Relaxed structures from a DFT study of O on C's site near the interface of SiO2 on the polar faces of 4H-SiC

They can include metastable forms and reference structures, such as a clean host or a free molecule. Learned potentials proposed many of the starting structures, and made any amorphous part.

A periodic cell (C181H16O127Si240, charge -1, net moment 1 μB), relaxed in HSE06:
564
Lattice="10.6704 11.089 0 -11.524 11.089 0 -0.8096 0.6209 25.9901" pbc="T T T"
C 4.098 4.635 0.403
Si 0.609 3.732 0.537
C 3.633 15.73 0.52
C 1.91 2.389 0.618
C -7.923 7.641 0.637
C 3.194 7.67 0.578
C -6.592 12.748 0.647
C -1.147 3.053 0.702
Si 2.736 5.877 0.682
C -4.927 6.868 0.726
C 6.154 6.874 0.695
C -2.811 9.035 0.721
C 8.273 9.046 0.716
C 4.514 12.724 0.668
C 0.544 16.4 0.739
C -1.84 6.04 0.808
C 0.193 8.296 0.842
C -5.79 9.834 0.792
C 5.311 9.82 0.806
C -8.787 10.594 0.756
C 2.324 10.559 0.772
C -0.671 11.21 0.789
C 10.421 11.23 0.764
C -3.563 12.149 0.752
C 7.512 12.126 0.78
C 1.463 13.476 0.783
C -1.51 14.152 0.809
C -4.49 15 0.795
C 6.603 14.99 0.818
C -2.337 17.169 0.815
C -0.241 19.397 0.811
C 1.131 5.403 0.999
Si -7.919 14.029 1.203
Si 3.205 13.991 1.249
Si 2.328 16.954 1.182
Si -3.199 7.304 1.341
Si -6.211 8.099 1.343
Si 4.87 8.09 1.336
Si -9.2 8.847 1.345
Si 1.906 8.812 1.35
Si -4.057 10.333 1.285
Si 7.031 10.334 1.306
Si -5.805 16.233 1.285
Si 5.312 16.226 1.318
Si -2.339 4.319 1.405
Si -1.105 9.502 1.402
Si 4.037 11.043 1.379
Si -7.068 11.068 1.36
Si -10.077 11.812 1.367
Si 1.037 11.752 1.396
Si -4.935 13.285 1.363
Si 6.168 13.274 1.393
Si 0.182 14.676 1.403
Si -2.786 15.424 1.404
Si -0.652 17.691 1.444
Si -3.671 18.424 1.351
Si -1.54 20.616 1.38
Si -1.456 1.408 1.49
Si -0.145 6.566 1.476
Si -1.89 12.463 1.516
C -7.928 14.056 3.146
C 2.323 16.946 3.133
C -3.203 7.32 3.234
C -6.218 8.09 3.225
C 4.849 8.06 3.227
C -9.192 8.827 3.233
C 1.922 8.77 3.249
C -4.062 10.324 3.2
C 7.027 10.314 3.215
C -7.069 11.069 3.241
C -10.061 11.791 3.248
C -4.938 13.259 3.246
C 3.193 13.996 3.177
C -5.846 16.222 3.194
C 5.298 16.214 3.215
C -3.657 18.419 3.235
C 0.623 3.647 3.333
C -2.357 4.365 3.279
C -0.206 6.585 3.343
C -1.096 9.53 3.281
C 4.033 11.041 3.258
C 1.047 11.751 3.276
C -1.925 12.49 3.348
C 9.176 12.503 3.33
C 6.161 13.251 3.269
C 0.19 14.706 3.278
C -2.8 15.463 3.274
C -0.65 17.675 3.296
C -1.525 20.63 3.261
O 2.761 5.884 3.555
Si -4.496 8.576 3.831
Si 6.58 8.571 3.847
Si -8.36 12.308 3.846
Si -6.232 14.492 3.835
Si 1.913 15.226 3.827
Si 4.021 17.446 3.829
Si 0.222 1.968 3.902
Si 2.268 4.082 3.882
Si -0.627 4.831 3.897
Si -3.65 5.598 3.859
Si 4.482 6.367 3.909
Si -1.502 7.809 3.912
Si -7.492 9.332 3.863
Si 3.606 9.315 3.875
Si 0.621 10.013 3.894
Si -10.479 10.059 3.869
Si -2.371 10.761 3.907
Si 8.729 10.777 3.897
Si -5.357 11.532 3.862
Si 5.742 11.527 3.877
Si 2.759 12.275 3.868
Si -0.216 12.988 3.928
Si -3.232 13.736 3.896
Si 7.877 13.737 3.899
Si 4.881 14.489 3.859
Si -1.084 15.946 3.896
Si -4.11 16.702 3.856
Si 1.069 18.18 3.851
Si -1.946 18.911 3.884
Si 1.456 7.102 3.953
C -4.508 8.574 5.735
C 6.583 8.573 5.745
C -6.217 14.481 5.744
C 1.915 15.225 5.739
C -4.09 16.693 5.748
C 4.022 17.444 5.733
C 1.065 18.174 5.747
C 0.191 1.894 5.803
C 2.353 4.135 5.776
C -0.669 4.87 5.797
C -3.66 5.606 5.754
C 4.458 6.358 5.774
C 1.486 7.09 5.807
C -1.521 7.822 5.793
C -7.492 9.318 5.758
C 3.604 9.311 5.774
C 0.622 10.036 5.788
C -2.375 10.765 5.787
C 8.72 10.765 5.78
C -5.357 11.516 5.755
C 5.739 11.514 5.767
C -8.344 12.279 5.756
C 2.756 12.271 5.77
C -0.227 12.994 5.802
C -3.23 13.731 5.776
C 7.868 13.731 5.782
C 4.881 14.481 5.757
C -1.084 15.948 5.774
C -1.945 18.907 5.769
C 0.193 21.132 5.768
Si 0.627 3.633 6.373
Si -2.37 4.373 6.381
Si 2.761 5.848 6.421
Si -0.235 6.584 6.398
Si -3.238 7.336 6.368
Si -6.215 8.079 6.366
Si 4.886 8.084 6.394
Si -9.193 8.812 6.382
Si 1.906 8.814 6.418
Si -1.09 9.54 6.408
Si -4.085 10.286 6.394
Si 7.015 10.288 6.397
Si -7.066 11.04 6.384
Si 4.036 11.036 6.399
Si -10.052 11.772 6.398
Si 1.054 11.766 6.409
Si -1.947 12.493 6.387
Si 9.155 12.493 6.387
Si -4.943 13.236 6.375
Si 6.16 13.237 6.382
Si -7.912 13.99 6.401
Si 3.184 13.992 6.392
Si 0.212 14.727 6.38
Si -2.799 15.459 6.372
Si -5.792 16.203 6.377
Si 5.301 16.212 6.363
Si 2.333 16.944 6.381
Si -0.645 17.679 6.366
Si -3.663 18.426 6.362
Si -1.515 20.634 6.391
C -5.374 5.121 8.248
C -3.239 7.34 8.245
C -0.64 17.68 8.244
C -3.663 18.43 8.238
C 0.642 3.635 8.264
C -2.373 4.364 8.263
C 2.759 5.851 8.309
C -0.216 6.592 8.27
C -6.213 8.073 8.264
C 4.886 8.076 8.283
C -9.191 8.807 8.276
C 1.908 8.81 8.302
C -1.086 9.545 8.292
C -4.085 10.287 8.287
C 7.013 10.288 8.291
C -7.064 11.03 8.285
C 4.033 11.03 8.296
C -10.044 11.767 8.293
C 1.051 11.768 8.3
C -1.948 12.488 8.26
C 9.146 12.487 8.263
C -4.944 13.223 8.26
C 6.151 13.223 8.266
C -7.908 13.979 8.298
C 3.184 13.983 8.291
C 0.217 14.726 8.26
C -2.794 15.455 8.252
C -5.797 16.206 8.255
C 2.33 16.939 8.28
C -1.513 20.633 8.279
Si -1.939 6.12 8.833
Si -1.484 14.202 8.848
Si -4.532 14.951 8.838
Si 6.562 14.954 8.839
Si -2.361 17.212 8.822
Si -1.058 3.112 8.851
Si 1.047 5.349 8.921
Si -4.936 6.839 8.889
Si -7.91 7.575 8.911
Si 3.188 7.576 8.932
Si 0.196 8.309 8.912
Si -2.803 9.053 8.904
Si -5.791 9.792 8.918
Si 5.309 9.795 8.929
Si -8.766 10.532 8.912
Si 2.332 10.534 8.926
Si -11.762 11.276 8.904
Si -0.665 11.275 8.912
Si -3.651 12.014 8.913
Si 7.447 12.016 8.918
Si -6.641 12.746 8.942
Si 4.455 12.75 8.943
Si -9.617 13.498 8.924
Si 1.482 13.499 8.927
Si -7.49 15.701 8.928
Si 3.605 15.706 8.918
Si 0.625 16.444 8.908
Si -5.359 17.928 8.893
Si -0.229 19.399 8.895
Si -3.227 20.144 8.9
C -1.046 3.097 10.712
C -1.938 6.125 10.68
C -1.471 14.186 10.709
C -4.54 14.94 10.687
C 6.553 14.941 10.69
C -2.362 17.214 10.67
C 1.051 5.346 10.828
C -4.934 6.835 10.786
C -7.905 7.572 10.818
C 3.194 7.575 10.832
C 0.193 8.301 10.8
C -2.802 9.049 10.798
C -5.789 9.788 10.823
C 5.309 9.791 10.832
C -8.769 10.529 10.801
C 2.327 10.532 10.812
C -11.765 11.279 10.798
C -0.669 11.28 10.803
C -3.645 12.016 10.824
C 7.45 12.017 10.829
C -9.616 13.503 10.831
C 1.48 13.504 10.833
C -7.484 15.701 10.831
C 3.609 15.703 10.825
C 0.624 16.436 10.818
C -5.358 17.924 10.788
C -0.233 19.389 10.787
C -3.229 20.139 10.795
C -6.642 12.741 10.869
C 4.452 12.745 10.872
Si -2.367 4.357 11.091
Si -2.791 15.448 11.089
Si -5.328 5.097 11.388
Si -0.26 6.564 11.399
Si -3.218 7.303 11.386
Si -9.201 8.804 11.413
Si 1.896 8.805 11.424
Si -1.086 9.547 11.396
Si -4.077 10.283 11.435
Si 7.021 10.285 11.44
Si -10.052 11.769 11.404
Si 1.044 11.77 11.412
Si -4.918 13.256 11.449
Si -5.751 16.185 11.388
Si -0.685 17.655 11.391
Si -3.641 18.393 11.384
Si -1.51 20.637 11.39
Si -1.511 1.43 11.453
Si 0.602 3.624 11.456
Si 2.764 5.848 11.455
Si -6.198 8.064 11.46
Si 4.902 8.066 11.466
Si -7.076 11.001 11.477
Si 4.021 11.005 11.483
Si -1.938 12.519 11.453
Si 6.177 13.258 11.452
Si -7.922 13.992 11.498
Si 3.172 13.995 11.502
Si 0.176 14.715 11.456
Si 2.336 16.937 11.45
C -2.359 4.338 12.815
C -2.784 15.429 12.813
C -5.281 5.082 13.268
C -0.287 6.532 13.298
C -3.198 7.269 13.28
C -9.22 8.797 13.287
C 1.877 8.798 13.296
C -1.083 9.559 13.265
C -4.077 10.28 13.322
C 7.021 10.281 13.328
C -10.048 11.768 13.262
C 1.047 11.768 13.269
C -5.704 16.172 13.266
C -0.712 17.622 13.291
C -3.622 18.359 13.278
C -1.508 20.648 13.26
C -1.515 1.453 13.431
C 0.563 3.626 13.408
C 2.786 5.861 13.356
C -6.18 8.056 13.402
C 4.921 8.058 13.406
C -7.078 10.98 13.401
C 4.017 10.983 13.404
C -1.943 12.543 13.431
C -4.902 13.268 13.38
C 6.193 13.267 13.385
C 0.135 14.716 13.41
C 2.356 16.949 13.356
C -7.94 14.01 13.458
C 3.153 14.011 13.465
Si -0.905 4.793 13.842
Si -3.46 5.437 13.789
Si -1.503 7.814 13.841
Si -1.331 15.884 13.84
Si -3.885 16.527 13.787
Si -1.927 18.904 13.837
Si -2.742 2.882 13.873
Si -6.543 6.299 13.919
Si 4.557 6.3 13.917
Si 1.42 7.072 13.893
Si -10.48 10.047 13.876
Si 0.615 10.046 13.883
Si -2.37 10.775 13.927
Si 8.73 10.775 13.928
Si -3.169 13.972 13.871
Si 0.993 18.163 13.888
Si 0.224 1.874 13.99
Si 2.249 4.196 14.028
Si -4.435 8.526 13.954
Si 6.666 8.527 13.957
Si -7.544 9.215 14.028
Si 3.556 9.217 14.031
Si -5.353 11.517 13.956
Si 5.741 11.518 13.962
Si -8.363 12.237 13.958
Si 2.731 12.236 13.966
Si -0.204 12.962 13.995
Si -6.175 14.504 13.955
Si 4.92 14.505 13.959
Si 1.818 15.287 14.039
C -2.378 4.408 15.131
C -2.805 15.499 15.129
H 1.258 7.142 15.34
H 0.831 18.234 15.335
O -6.307 6.161 15.548
O 4.801 6.163 15.545
O -1.56 7.941 15.471
O -10.428 10.212 15.521
O 0.664 10.208 15.528
O -1.979 19.028 15.468
O 2.002 4.481 15.641
O -4.108 8.558 15.584
O 6.997 8.555 15.587
O -7.777 8.935 15.646
O 3.328 8.943 15.65
O -2.366 10.508 15.558
O 8.738 10.505 15.559
O -5.448 11.518 15.572
O 5.624 11.518 15.577
O -8.572 12.114 15.588
O 2.519 12.11 15.597
O -6.009 14.718 15.586
O 5.08 14.717 15.59
O 0.428 1.655 15.65
O -0.002 12.741 15.657
O 1.561 15.571 15.656
Si -2.613 8.997 16.12
Si -3.031 20.083 16.121
H -2.395 4.448 16.215
Si -9.996 11.628 16.212
Si 1.096 11.622 16.223
H -2.822 15.539 16.214
Si -6.333 16.004 16.51
Si 4.753 16.002 16.516
H -0.707 1.743 17.074
Si 2.405 5.136 17.07
O 2.443 6.749 17.072
Si -8.031 8.239 17.103
Si 3.083 8.24 17.103
Si -5.287 11.813 17.135
Si 5.786 11.819 17.139
H -1.118 12.846 17.082
Si 1.967 16.22 17.092
O 2.004 17.834 17.083
O -4.056 12.835 17.322
O 7.011 12.849 17.308
O -7.64 15.667 17.394
O 3.448 15.662 17.402
O -5.249 16.361 17.647
O -4.832 5.269 17.651
O -2.351 8.929 17.686
O -6.619 12.525 17.728
O 4.453 12.523 17.747
O -2.766 20.011 17.688
O -6.576 8.176 17.788
O 4.543 8.168 17.778
O -5.02 10.38 17.849
O -9.879 11.482 17.812
O 1.207 11.465 17.825
O -1.096 1.509 17.926
O 6.074 10.388 17.85
O -1.49 12.624 17.945
O -9.027 9.088 18.055
O 2.093 9.083 18.065
O 1.5 4.577 18.282
O 1.078 15.672 18.326
Si -2.905 13.218 18.387
Si 8.171 13.216 18.369
O -2.389 3.749 18.488
O -2.814 14.84 18.515
Si -5.523 9.05 18.628
Si 5.581 9.052 18.627
O -2.155 6.453 18.687
O -2.58 17.538 18.701
Si -2.716 7.958 18.92
Si -9.624 10.311 18.93
Si 1.474 10.293 18.944
Si -3.129 19.049 18.929
O -4.327 8.042 19.026
O -4.739 19.149 19.041
Si -6.963 13.286 19.117
Si 4.12 13.287 19.14
Si -5.217 5.017 19.246
O -8.524 13.671 19.211
Si -5.648 16.111 19.238
O 2.561 13.684 19.262
O -6.038 14.557 19.391
O 5.054 14.554 19.401
Si -2.398 5.043 19.462
Si -2.833 16.136 19.486
Si 1.895 3.684 19.587
Si 1.459 14.788 19.646
H -6.261 5.913 19.732
O 0.08 9.96 19.679
H -6.697 17.006 19.714
O -0.359 21.1 19.656
O -3.329 12.507 19.777
O 7.735 12.511 19.758
O -6.231 9.548 19.975
O 4.851 9.542 19.964
O 0.541 2.959 20.092
O -3.867 5.2 20.121
O -8.584 10.647 20.146
O -4.309 16.299 20.128
O 2.507 10.645 20.161
O 0.104 14.082 20.179
O -2.064 8.558 20.252
O -6.566 12.242 20.272
O 4.522 12.239 20.29
O -2.453 19.638 20.255
O -1.29 4.81 20.604
Si 4.058 10.746 20.664
Si -7.037 10.755 20.658
O -1.747 15.911 20.652
O 2.461 4.632 20.799
Si -1.007 9.627 20.83
Si -1.428 20.748 20.815
O 2.014 15.724 20.874
Si -0.483 3.54 21.215
O -1.834 10.931 21.315
O 9.223 10.929 21.3
Si -2.831 12.209 21.279
Si 8.241 12.22 21.261
Si -0.937 14.66 21.291
O -1.524 2.413 21.674
O -1.965 13.508 21.73
O 1.059 6.637 21.753
O 0.637 17.758 21.762
Si 1.685 5.186 22.119
O -0.281 8.915 22.089
O -0.646 20.082 22.068
O 4.54 10.638 22.204
O -6.575 10.665 22.206
O -4.16 11.983 22.196
O 6.915 12.02 22.187
Si 1.236 16.307 22.179
O 0.476 4.123 22.386
O -0.007 15.278 22.483
Si 0.178 7.533 22.776
Si -0.209 18.705 22.768
Si -5.455 11.484 23.06
Si 5.62 11.516 23.053
O -1.114 6.647 23.216
O -1.534 17.872 23.225
O 2.592 5.422 23.439
O 2.112 16.547 23.515
O 4.745 12.63 23.792
O -6.26 12.603 23.863
O -2.722 4.403 24.015
O 1.167 7.869 24.029
O 0.757 18.979 24.041
O -2.688 15.555 24.13
O 3.947 8.213 24.245
O -7.282 14.766 24.182
O -1.541 2.006 24.289
O -6.04 6.018 24.323
O -7.131 8.241 24.304
O -4.363 8.198 24.347
O -8.773 10.119 24.329
O 2.347 10.141 24.278
O -4.918 10.584 24.271
O 6.178 10.666 24.293
O -11.111 11.375 24.328
O -8.846 12.67 24.342
O -1.776 13.127 24.346
O 3.737 14.794 24.262
O -6.409 17.114 24.26
O -4.835 19.355 24.296
Si -1.625 5.614 24.36
O -2.373 10.381 24.365
O -0.003 11.275 24.354
O 2.194 12.699 24.407
O -2.791 21.451 24.364
Si -7.765 16.233 24.532
Si -1.927 16.969 24.499
Si 3.26 16.259 24.629
Si 2.447 8.597 24.718
Si 5.324 7.537 24.814
Si -8.646 8.577 24.78
Si -7.4 13.285 24.752
Si 3.665 13.294 24.771
O -0.37 4.739 24.88
Si -5.768 7.523 24.855
Si -3.754 9.654 24.862
Si 7.323 9.69 24.854
Si 1.496 11.339 24.919
Si -9.608 11.357 24.903
Si -1.466 11.639 24.921
Si 9.598 11.669 24.893
Si -2.524 3.1 25
Si -2.729 14.22 25.079
O -0.522 16.759 25.319
O -2.372 6.655 25.381
O -4.08 13.246 25.365
O 6.844 13.201 25.375
O -2.965 17.861 25.372
H 1.246 2.8 25.539
H -0.648 8.841 25.74
H -6.624 10.46 25.689
H 4.48 10.452 25.703
H 0.571 14.105 25.679
H -5.265 15.61 25.691
H 5.82 15.595 25.714
H -1.076 19.972 25.707
